Computed values

P substituting for Rh at the Σ3 (112)[1-10] symmetric tilt grain boundary in CsCl-type RhAl, one solute atom per 0.87 nm²; DFT (r2SCAN) (remark: not checked against measurements); segregation energy from a substitutional site in bulk RhAl (negative if bound) (most stable site) -1.34 eV